DFT results

According to r2SCAN, TaNb14Ir (space group Cmmm, orthorhombic) has an ε2^inter(3 eV) of 18 and an ε2^inter(5 eV) of 19.
At the r2SCAN level, IrAg2Ga8 (space group C2/m, monoclinic) shows an ε2^inter(3 eV) of 18 and an ε2^inter(5 eV) of 5.8.
According to r2SCAN, BaAgZn2 (space group R3m, rhombohedral) has an ε2^inter(0.5 eV) of 56, an ε2^inter(0.75 eV) of 38, an ε2^inter(1 eV) of 17, an ε2^inter(1.25 eV) of 18, an ε2^inter(1.5 eV) of 18 and an ε2^inter(2 eV) of 7.7.
According to r²SCAN+rVV10, SrSb (space group P6_3/mmc, hexagonal) has an ε2^inter(0.5 eV) of 0.00, an ε2^inter(0.75 eV) of 0.01, an ε2^inter(1 eV) of 0.06, an ε2^inter(1.25 eV) of 0.10, an ε2^inter(1.5 eV) of 0.14 and an ε2^inter(2 eV) of 2.8.
At the r2SCAN level, SrMg4Ga2 (space group Cmmm, orthorhombic) shows an ε2^inter(0.5 eV) of 49, an ε2^inter(0.75 eV) of 39, an ε2^inter(1 eV) of 29, an ε2^inter(1.25 eV) of 23, an ε2^inter(1.5 eV) of 22 and an ε2^inter(2 eV) of 20.
At the r2SCAN level, HfCuSi (space group Pnma, orthorhombic) shows an ε2^inter(3 eV) of 14 and an ε2^inter(5 eV) of 11.
At the r2SCAN level, Y6C2PSe3 (space group C2/m, monoclinic) shows an ε2^inter(3 eV) of 5.2 and an ε2^inter(5 eV) of 8.0.
At the r²SCAN+rVV10 level, TaNi2Te2 (space group Pnma, orthorhombic) shows an ε2^inter(0.5 eV) of 8.1, an ε2^inter(0.75 eV) of 8.0, an ε2^inter(1 eV) of 13, an ε2^inter(1.25 eV) of 20, an ε2^inter(1.5 eV) of 20 and an ε2^inter(2 eV) of 15.
According to r2SCAN, Ni2H (space group P-3m1, trigonal) has an ε2^inter(0.5 eV) of 97, an ε2^inter(0.75 eV) of 59, an ε2^inter(1 eV) of 37, an ε2^inter(1.25 eV) of 28, an ε2^inter(1.5 eV) of 22 and an ε2^inter(2 eV) of 19.
According to r2SCAN, Ag6ZnAl5 (space group C2/m, monoclinic) has an ε2^inter(3 eV) of 13 and an ε2^inter(5 eV) of 2.6.
At the r²SCAN+rVV10 level, SrBi3 (space group C2/m) shows an ε2^inter(0.5 eV) of 22, an ε2^inter(0.75 eV) of 18, an ε2^inter(1 eV) of 21, an ε2^inter(1.25 eV) of 24, an ε2^inter(1.5 eV) of 27 and an ε2^inter(2 eV) of 29.
At the r2SCAN level, Y2Rh5InAl2 (space group P4/mbm, tetragonal) shows an ε2^inter(3 eV) of 9.4 and an ε2^inter(5 eV) of 9.8.
According to r2SCAN, MgIrB (space group P6_222, hexagonal) has an ε2^inter(3 eV) of 16 and an ε2^inter(5 eV) of 11.
According to r2SCAN, Co2RhIr (space group I-4m2, tetragonal) has an ε2^inter(0.5 eV) of 118, an ε2^inter(0.75 eV) of 77, an ε2^inter(1 eV) of 57, an ε2^inter(1.25 eV) of 49, an ε2^inter(1.5 eV) of 45 and an ε2^inter(2 eV) of 45.
According to r2SCAN, In7Sn2 (space group P-31m) has an ε2^inter(0.5 eV) of 130, an ε2^inter(0.75 eV) of 51, an ε2^inter(1 eV) of 31, an ε2^inter(1.25 eV) of 31, an ε2^inter(1.5 eV) of 35 and an ε2^inter(2 eV) of 17.
According to r2SCAN, MgRh3Si7 (space group R-3c, rhombohedral) has an ε2^inter(3 eV) of 20 and an ε2^inter(5 eV) of 15.
According to r2SCAN, CaMg9Ag3 (space group C2/m, monoclinic) has an ε2^inter(3 eV) of 5.8 and an ε2^inter(5 eV) of 1.8.
At the r2SCAN level, Ba2Rh3Ir2B4 (space group Fmmm, orthorhombic) shows an ε2^inter(0.5 eV) of 23, an ε2^inter(0.75 eV) of 20, an ε2^inter(1 eV) of 22, an ε2^inter(1.25 eV) of 21, an ε2^inter(1.5 eV) of 19 and an ε2^inter(2 eV) of 15.
According to r2SCAN, HfNiPtCu (space group I-4m2) has an ε2^inter(0.5 eV) of 1.6, an ε2^inter(0.75 eV) of 2.8, an ε2^inter(1 eV) of 11, an ε2^inter(1.25 eV) of 29, an ε2^inter(1.5 eV) of 27 and an ε2^inter(2 eV) of 23.
According to r2SCAN, FePd2Pt2 (space group I4/mmm, tetragonal) has an ε2^inter(3 eV) of 12 and an ε2^inter(5 eV) of 5.5.
According to r2SCAN, IrZn (space group C2/m, monoclinic) has an ε2^inter(3 eV) of 21 and an ε2^inter(5 eV) of 6.3.
According to r2SCAN, YIrGe (space group Pnma) has an ε2^inter(0.5 eV) of 26, an ε2^inter(0.75 eV) of 22, an ε2^inter(1 eV) of 23, an ε2^inter(1.25 eV) of 22, an ε2^inter(1.5 eV) of 20 and an ε2^inter(2 eV) of 13.
According to r2SCAN, YIr3Si2 (space group P6/mmm, hexagonal) has an ε2^inter(0.5 eV) of 58, an ε2^inter(0.75 eV) of 20, an ε2^inter(1 eV) of 15, an ε2^inter(1.25 eV) of 11, an ε2^inter(1.5 eV) of 9.8 and an ε2^inter(2 eV) of 15.
At the r2SCAN level, Ca4AgCd3 (space group R-3m) shows an ε2^inter(0.5 eV) of 45, an ε2^inter(0.75 eV) of 9.9, an ε2^inter(1 eV) of 3.7, an ε2^inter(1.25 eV) of 2.5, an ε2^inter(1.5 eV) of 2.5 and an ε2^inter(2 eV) of 4.2.
At the r2SCAN level, Ca2AgAu3Zn4 (space group P-4m2) shows an ε2^inter(0.5 eV) of 113, an ε2^inter(0.75 eV) of 71, an ε2^inter(1 eV) of 42, an ε2^inter(1.25 eV) of 25, an ε2^inter(1.5 eV) of 20 and an ε2^inter(2 eV) of 9.2.
According to r²SCAN+rVV10, MgSn2Sb2 (space group Cmc2_1, orthorhombic) has an ε2^inter(0.5 eV) of 43, an ε2^inter(0.75 eV) of 79, an ε2^inter(1 eV) of 69, an ε2^inter(1.25 eV) of 54, an ε2^inter(1.5 eV) of 40 and an ε2^inter(2 eV) of 35.
According to r2SCAN, CuAg8 (space group C2/m, monoclinic) has an ε2^inter(0.5 eV) of 11, an ε2^inter(0.75 eV) of 2.8, an ε2^inter(1 eV) of 1.1, an ε2^inter(1.25 eV) of 0.58, an ε2^inter(1.5 eV) of 0.33 and an ε2^inter(2 eV) of 0.31.
At the r2SCAN level, Zr3Mn2Ga (space group P4/mmm) shows an ε2^inter(3 eV) of 15 and an ε2^inter(5 eV) of 8.6.
According to r2SCAN, LaOs4B4 (space group P42/n) has an ε2^inter(0.5 eV) of 14, an ε2^inter(0.75 eV) of 15, an ε2^inter(1 eV) of 15, an ε2^inter(1.25 eV) of 21, an ε2^inter(1.5 eV) of 21 and an ε2^inter(2 eV) of 18.
According to r2SCAN, V6BP2 (space group P-62m, hexagonal) has an ε2^inter(3 eV) of 23 and an ε2^inter(5 eV) of 9.6.
At the r²SCAN+rVV10 level, laitakarite (Bi4Se3) shows an ε2^inter(0.5 eV) of 30, an ε2^inter(0.75 eV) of 24, an ε2^inter(1 eV) of 22, an ε2^inter(1.25 eV) of 21, an ε2^inter(1.5 eV) of 20 and an ε2^inter(2 eV) of 20.
According to r2SCAN, BiSc2TeO8 (space group Cmmm, orthorhombic) has an ε2^inter(0.5 eV) of 0.00, an ε2^inter(0.75 eV) of 0.00, an ε2^inter(1 eV) of 0.00, an ε2^inter(1.25 eV) of 0.00, an ε2^inter(1.5 eV) of 0.08 and an ε2^inter(2 eV) of 0.59.